According to transition-state theory on rev-vdW-DF2//r2SCAN+rVV10, the reaction O-[C3H9Si]* + AlMe3 → O-AlMe2* + [C3H9Si]Me (AlMe3 = trimethylaluminium) at a full inhibitor layer of (dimethylamino)trimethylsilane (bound by SiMe3(NMe2) + H* → SiC3H9* + C2H7N; 2.8 per nm²), less one molecule per cell, on amorphous SiO₂ with 4.1×10¹⁴ OH/cm² (A = 1.45 nm², P = 10 Pa) (remark: not checked against measurements; one patch of a glass that a learned potential made; the slab has a lower form; with estimated vibrations) has a lg(r_net / s⁻¹) per site, competing pathways excluded, T = 150 °C of -18.6, a lg(r_net / s⁻¹) per site, competing pathways excluded, T = 250 °C of -15.4 and a lg(r_net / s⁻¹) per site, competing pathways excluded, T = 350 °C of -13.2.